CdGa4 in C2/m, monoclinic / GGA-PBEsol / average distance from the Cd site to its 12 nearest neighbors: 3.069 Å